Calculated properties

We ran DFT (PBEsol) on tetragonal ordered Sc0.5In0.5N (P4/mmm, #123) and found that its theoretical density is 6.529 g cm⁻³, its average nearest-neighbor distance is 2.277 Å, its lattice parameter a is 3.220 Å, its c-axis length is 4.607 Å and its average of the 6 shortest interatomic distances from the In site is 2.286 Å.
When VAl2 (P6/mmm) is calculated with DFT (PBE), the theoretical density is 3.927 g cm⁻³, the average nearest-neighbor distance is 2.576 Å, the lattice parameter a is 4.379 Å, the c-axis length is 2.672 Å and the average of the 3 shortest interatomic distances from the Al site is 2.528 Å.
We ran DFT (PBEsol) on trigonal Ni2PI (P3m1, #156) and found that its theoretical density is 6.026 g cm⁻³, its average nearest-neighbor distance is 2.233 Å, its lattice parameter a is 3.693 Å, its c-axis length is 6.423 Å and its average of the 4 shortest interatomic distances from the I site is 2.541 Å.
When monoclinic ordered PbS0.5Se0.25Te0.25 (Pm, #6) is calculated with rev-vdW-DF2, the theoretical density is 7.675 g cm⁻³, the average nearest-neighbor distance is 2.912 Å, the lattice parameter a is 4.356 Å, the lattice constant b is 4.347 Å, the c-axis length is 25.12 Å and the conventional unit cell angle β is 90.18 degrees.